According to r2SCAN, Zn$_{2}$Rh$_{2}$Sr (I4/mmm) has a width of the hyperbolic frequency range of 0.00 eV and an average interband contribution to Im(ε) in the 800–2500 nm range of 28.
According to r2SCAN, Zn$_{9}$Pd$_{2}$Sc$_{3}$ (Immm) has a width of the hyperbolic frequency range of 0.00 eV and an average interband contribution to Im(ε) in the 800–2500 nm range of 48.
At the r2SCAN level, Al$_{3}$GaAu$_{4}$La$_{2}$ (P-4m2) shows a width of the hyperbolic frequency range of 0.00 eV and an average interband contribution to Im(ε) in the 800–2500 nm range of 31.
At the r2SCAN level, SnGa$_{3}$Au$_{4}$Ba$_{2}$ (P-4m2) shows a width of the hyperbolic frequency range of 0.00 eV and an average interband contribution to Im(ε) in the 800–2500 nm range of 36.
At the r2SCAN level, Hf3Ni2Zn9 (Immm) shows a width of the hyperbolic frequency range of 0.00 eV and an average interband contribution to Im(ε) in the 800–2500 nm range of 41.
At the r2SCAN+rVV10 level, IrCuTe$_{4}$ (C2/m) shows a width of the hyperbolic frequency range of 0.00 eV and an average interband contribution to Im(ε) in the 800–2500 nm range of 38.
According to r2SCAN, AuPt$_{2}$IrBa$_{8}$ (Cmmm) has a width of the hyperbolic frequency range of 0.00 eV and an average interband contribution to Im(ε) in the 800–2500 nm range of 21.
According to r2SCAN, Zn$_{6}$Au$_{6}$Ca (Immm) has a width of the hyperbolic frequency range of 0.00 eV and an average interband contribution to Im(ε) in the 800–2500 nm range of 64.
According to r2SCAN, Pd2PtAu (R3m) has a width of the hyperbolic frequency range of 0.00 eV and an average interband contribution to Im(ε) in the 800–2500 nm range of 52.
At the r2SCAN level, InPd$_{2}$Ti$_{2}$ (P4$_{2}$/mnm) shows a width of the hyperbolic frequency range of 0.00 eV and an average interband contribution to Im(ε) in the 800–2500 nm range of 44.
According to r2SCAN, InZr$_{5}$Sb$_{3}$ (P6$_{3}$/mcm) has a width of the hyperbolic frequency range of 0.00 eV and an average interband contribution to Im(ε) in the 800–2500 nm range of 43.
According to r2SCAN, In$_{2}$IrLa$_{4}$ (C2/m) has a width of the hyperbolic frequency range of 0.00 eV and an average interband contribution to Im(ε) in the 800–2500 nm range of 36.
According to r2SCAN, Sn$_{2}$Ni$_{7}$SiP$_{2}$ (I4/mmm) has a width of the hyperbolic frequency range of 0.08 eV and an average interband contribution to Im(ε) in the 800–2500 nm range of 50.
According to r2SCAN, AlRuY (Pbcm) has a width of the hyperbolic frequency range of 0.00 eV and an average interband contribution to Im(ε) in the 800–2500 nm range of 34.
At the r2SCAN level, Zn$_{2}$MgSr$_{2}$ (P4/mbm) shows a width of the hyperbolic frequency range of 0.00 eV and an average interband contribution to Im(ε) in the 800–2500 nm range of 30.
According to r2SCAN, Au$_{2}$SiSb (R-3m) has a width of the hyperbolic frequency range of 0.00 eV and an average interband contribution to Im(ε) in the 800–2500 nm range of 57.
At the r2SCAN level, AlZnAg (P3m1) shows a width of the hyperbolic frequency range of 0.00 eV and an average interband contribution to Im(ε) in the 800–2500 nm range of 88.
At the r2SCAN level, AlGa$_{2}$Zn$_{5}$ (Pbam) shows a width of the hyperbolic frequency range of 0.00 eV and an average interband contribution to Im(ε) in the 800–2500 nm range of 39.
At the r2SCAN level, Ga$_{2}$Zn$_{2}$YLa (P3m1) shows a width of the hyperbolic frequency range of 0.00 eV and an average interband contribution to Im(ε) in the 800–2500 nm range of 35.
According to r2SCAN, AlPd$_{2}$Mg$_{8}$ (C2/m) has a width of the hyperbolic frequency range of 0.00 eV and an average interband contribution to Im(ε) in the 800–2500 nm range of 68.
At the r2SCAN level, Zn$_{3}$IrZr$_{4}$ (Pmmm) shows a width of the hyperbolic frequency range of 0.00 eV and an average interband contribution to Im(ε) in the 800–2500 nm range of 37.
At the r2SCAN level, BiZnIr (I4/mmm) shows a width of the hyperbolic frequency range of 0.00 eV and an average interband contribution to Im(ε) in the 800–2500 nm range of 42.
At the r2SCAN level, Sr2ZrIrO6 (I4/m) shows a width of the hyperbolic frequency range of 0.00 eV and an average interband contribution to Im(ε) in the 800–2500 nm range of 0.19.
At the r2SCAN level, NiCu4Zn15 (P4/mmm) shows a width of the hyperbolic frequency range of 0.00 eV and an average interband contribution to Im(ε) in the 800–2500 nm range of 19.